| Compound | Symmetry | System | Functional | Remark | Result |
|---|---|---|---|---|---|
| wurtzite AlN | - | Y$_{Al}$–V$_{N}$ pair, charge -1, spin 1, about Cs symmetry, nucleus: N with 4 Al at 1.88 to 1.91 Å, 4.2 Å from the atom with the most spin, mean of 2 alike | DFT-HSE06 | the ground state is unsure | a$_{iso}$(¹⁴N) 6.49 MHz; ¹⁴N anisotropic hyperfine constant b (A∥ = a + 2b) 0.79 MHz; ¹⁴N quadrupole coupling constant e²qQ/h 0.12 MHz; η 0.89; spin-up minus spin-down electron count in the atom's Voronoi cell 0.032 electrons; integrated s spin density inside the atomic PAW sphere 0.004 electrons |
| h-BN | - | C$_{B}$–V$_{B}$ pair, at the measured lattice, charge -1, spin 1/2, about Cs symmetry, nucleus: N with 2 B at 1.38 to 1.40 Å, 2.52 Å from the atom with the most spin | PBEsol on HSE06 geometries | - | a$_{iso}$(¹⁴N) 81.7 MHz; ¹⁴N anisotropic hyperfine constant b (A∥ = a + 2b) 19.7 MHz; ¹⁴N quadrupole coupling constant e²qQ/h -0.92 MHz; spin-up minus spin-down electron count in the atom's Voronoi cell 0.411 electrons |
| wurtzite GaN | P63mc | Li on Ga's site next to S on N's site, charge 0, spin 1/2, about Cs symmetry, nucleus: N with 4 Ga at 1.94 to 1.96 Å, 3.0 Å from the atom with the most spin, mean of 2 alike | DD-PBE0 on HSE06 geometries | - | a$_{iso}$(¹⁴N) 3.21 MHz; ¹⁴N anisotropic hyperfine constant b (A∥ = a + 2b) 2.55 MHz; ¹⁴N quadrupole coupling constant e²qQ/h 0.18 MHz; spin-up minus spin-down electron count in the atom's Voronoi cell 0.045 electrons |